Calculated properties

When Ir4 Nb5 Pd1 (P4/mmm) is calculated with MACE-MPA-0 (machine-learned potential), the frequency of the lowest Γ-point optical mode (negative values denote imaginary frequencies) is 42.05 cm⁻¹.
When Al1 As2 Ga3 N2 (Pm) is calculated with DFT-r2SCAN, the ΔEf is -0.33 eV/atom.